First-principles data

- nickeline (NiAs), +2% (10-10) biaxial strain, out-of-plane dimension fixed: PBEsol (remark: without LO-TO splitting) highest Γ-point phonon frequency 266 cm-1
- ordered GeSe0.5S0.5 in P4/mmm, No. 123: PBEsol (remark: without LO-TO splitting) highest Γ-point phonon frequency 129 cm-1
- ZrTa2N3 in I4/mmm, No. 139: MACE-MPA-0 (machine-learned potential) (remark: without LO-TO splitting) highest Γ-point phonon frequency 535 cm-1
- InGa3N3As in P3m1, No. 156: PET-OMat-S (machine-learned potential) (remark: without LO-TO splitting) highest Γ-point phonon frequency 584 cm-1